Computed values

With DFT-LDA, we obtain for the zinc-blende SiGe(110) surface (space group F-43m, #216) (15.9 Å film, hydrogen-capped) an electron affinity χ of 3.37 eV. With SevenNet-l3i5 (machine-learned potential), we obtain for the neutral O vacancy (site 2 of 3) in GeSi3O8 (space group Cmmm, #65) (24-atom cell, from the pure elements) a formation energy E_f of 4.99 eV. With PBE0@PBE, we obtain for the (110) surface of zinc-blende AlP (space group F-43m) (9.7 Å film) an IP of 6.55 eV. With DFT (PBE), we obtain for the FePd(11-20) surface (space group R-3m, #166) (5.4 Å film) a D(E) averaged from about 0.2 eV below to about 0.2 eV above EF of 0.884 states/eV per atom, a spin polarization ratio near the Fermi energy of -67.53 % and a max. atomic spin moment ms of 3.042 Bohr magnetons.